Computed values

HSE06 (partly with r²SCAN force constants) + T-matrix and Boltzmann transport gives the point defect $\mathrm{As_{Al}}$ in wurtzite aluminium nitride in P6$_{3}$mc (-1 charge state with 1 unpaired spin, without phonon-carrier scattering, isotropic average) (remark: the same calculation in r2SCAN missed its lab check on dopants that give free carriers; the defect's scattering is probably a little low; leaves out scattering by the defect's spin or reorientation; from a small supercell, whose images affect the defect strongly) a threshold defect concentration (lowering the lattice thermal conductivity at 300 K by 10%) of 2e+18 cm⁻³ and a threshold defect concentration (lowering the lattice thermal conductivity at 300 K by 50%) of 3.1e+19 cm⁻³.

HSE06 (partly with r²SCAN force constants) + T-matrix and Boltzmann transport predicts that the point defect $\mathrm{Te_{Ge}}$ in diamond-cubic germanium in Fd-3m (defect charge +1, spin moment 1 μ$_{B}$, phonon-electron scattering not included) (remark: the same calculation in r2SCAN missed its lab check on dopants that give free carriers; leaves out scattering by the defect's spin or reorientation; from a small supercell, whose images affect the defect strongly) has a threshold defect concentration (lowering the lattice thermal conductivity at 300 K by 10%) of 1e+19 cm⁻³ and a threshold defect concentration (lowering the lattice thermal conductivity at 300 K by 50%) of 1.8e+20 cm⁻³.

PBEsol (partly with r²SCAN force constants) + T-matrix and Boltzmann transport gives the point defect $\mathrm{As_{O}}$ in wurtzite beryllium monoxide (neutral defect, S = 1/2, directionally averaged) (remark: the same calculation in r2SCAN missed its lab check; leaves out scattering by the defect's spin or reorientation; from a small supercell, whose images affect the defect strongly; rough, as an atom is too loosely held to be harmonic) a threshold defect concentration (lowering the lattice thermal conductivity at 300 K by 10%) of 2.7e+18 cm⁻³ and a threshold defect concentration (lowering the lattice thermal conductivity at 300 K by 50%) of 3.4e+19 cm⁻³.

r²SCAN + T-matrix and Boltzmann transport predicts that As on O's site in monoclinic HfO2 in P21/c (threefold O site, charge +5, As relaxed off the site, like an interstitial beside a vacancy, no free-carrier scattering, averaged over directions) (remark: this method missed its lab check on dopants that give free carriers; the defect's scattering is probably a little low; the host's anharmonic force constants fit less well than usual) has a threshold defect concentration (lowering the lattice thermal conductivity at 300 K by 10%) of 1.5e+19 cm⁻³ and a threshold defect concentration (lowering the lattice thermal conductivity at 300 K by 50%) of 2.3e+20 cm⁻³.